Calculated properties

Within r²SCAN, a neutral vacant hafnium site (site 1 of 2) in Zr4Hf3N7 [C2/m] (42 atoms per supercell, pure elements as reference) is found to have a formation energy of 2.1 eV.
Within PBEsol, W substituting for Ta in L12 TaIr3 [Pm-3m] (1 in 8) is found to have a substitution energy of 1.5 eV.
NaLiMnI3Br [P1] was studied in r2SCAN+rVV10, where its volume equals 37 Å³/atom.
The (010) surface of Mg2GaGe [P21/m] (4.0 Å film) was studied in HSE06, where its calculated smallest direct gap equals 0.720 eV.